First-principles data

DFT (r2SCAN) run on Zr3ZnO(010) (space group Cmcm) finished: E_surf = 1.60 J/m2
DFT (PBEsol) run on Ta5Si3N (space group P63/mcm) finished: shear modulus = 133 GPa, Young's modulus = 337 GPa
Boltzmann equation in the hybrid HSE06, with Li's mass set to 107.9 run on LiLaTiO4 (space group P4/nmm), temperature: 300, mass of: Li, mass: 107.9 finished: coherence fraction κC/κL at 300 K (HSE06 phonon BTE, one element's mass changed) = 12.29 %, HSE06-BTE ratio of four-phonon to total scattering for heat-conducting modes at T = 300 K, with the mass of one atomic species altered = 9.4 %, MFP above which phonons carry half of the heat at 300 K (HSE06 Boltzmann transport, mass of one element altered) = 15.2 nm, lattice thermal conductivity along the a axis at 300 K from the Boltzmann transport equation using HSE06, with the mass of one element altered = 4.65 W m-1 K-1, b-axis lattice thermal conductivity κ_lat at 300 K with mass substitution on one element (HSE06, phonon BTE) = 4.65 W m-1 K-1, c-axis lattice thermal conductivity κl at T = 300 K from Boltzmann transport with the HSE06 hybrid functional and a modified mass for one element = 2.60 W m-1 K-1
DFT (r2SCAN) run on Ca6ZrSe8 (space group Fm-3m) finished: density = 3.91 g cm⁻³, formation energy with respect to competing phases = 6 meV/atom, atomization energy per atom = 4.73 eV per atom
r2SCAN+rVV10 run on GeSiS3 (space group P2_1/c) finished: enthalpy of formation = -0.55 eV per atom
HSE06+D3 run on Na2PdS2 (space group Cmc2_1) finished: total magnetic moment per atom = 0.00 μB/atom
r2SCAN, from the optical spectrum run on Ti3NbIr2 (space group P4mm) finished: ωp,intra = 3.31 eV
Boltzmann equation in the hybrid HSE06 run on HgCd2S3 (space group Imm2), temperature: 300 finished: average lattice thermal conductivity at 300 K (HSE06) = 2.98 W m-1 K-1, lattice thermal conductivity along the least conductive direction at 300 K (BTE, HSE06) = 2.63 W m-1 K-1, HSE06 Boltzmann-transport lattice thermal conductivity anisotropy (highest/lowest direction) at 300 K = 1.34, mean ratio of phonon linewidth to phonon frequency at 300 K from the Boltzmann equation with HSE06 force constants = 1.99 %, κC/(κP + κC) at 300 K (phonon BTE, HSE06) = 3.23 %